Crystal, Case, Functional, Remark, Ge–Se distance (attacked atom to leaving atom) [Å], Ge···O separation of the attacked centre and the guest molecule's O [Å], Distance of the transferred hydrogen atom from the molecule's oxygen atom [Å], r(leaving Se···transferred H) [Å]
amorphous GeSe network, "reaction Ge-Se + H2O → Ge-OH + H-Se of one molecule with one Ge-Se bond, at one 2.37 Å bond picked as typical, with the attacked Ge bonded to 2 Se and 2 Ge, and the leaving Se to 2 Ge at an angle of 107° to the bond, with the molecule beside it, before it reacts", r²SCAN+rVV10, a learned potential made the glass; other bonds change too, 2.37, 4.75, 0.99, 3.02